anatase TiO2 in I41/amd, Nb on Ti's site next to a vacancy of Ti by r2SCAN meta-GGA -> binding energy of the complex (Nb(Ti)⁺ + v(Ti)⁴⁻ ⇌ (Nb(Ti)-v(Ti))³⁻, isolated defects minus complex) 0.55 eV
Si, N-vacancy complex by r2SCAN meta-GGA -> binding energy of the complex (N(Si)⁺ + v(Si)⁰ ⇌ (N(Si)-v(Si))⁺, isolated defects minus complex) 2.19 eV, binding energy of the complex (N(Si)⁰ + v(Si)⁰ ⇌ (N(Si)-v(Si))⁰, isolated defects minus complex) 2.30 eV, binding energy of the complex (N(Si)⁰ + v(Si)⁻ ⇌ (N(Si)-v(Si))⁻, isolated defects minus complex) 2.22 eV